Crystal & Symmetry & Functional & 5d orbital population per W atom (occupied states) & Centroid of the occupied W 5d PDOS (E$_{VBM}$ = 0) [eV] & 4d orbital population per Mo atom (occupied states) & Centroid of the occupied Mo 4d PDOS (E$_{VBM}$ = 0) [eV] & 5s orbital population per Te atom (occupied states) & Centroid of the occupied Te 5s PDOS (E$_{VBM}$ = 0) [eV] \\
\hline
W2MoTe2Se4 & P3m1 & r2SCAN+rVV10 & 5.1 & -2.91 & 5.2 & -3.29 & 1.8 & -11.36 \\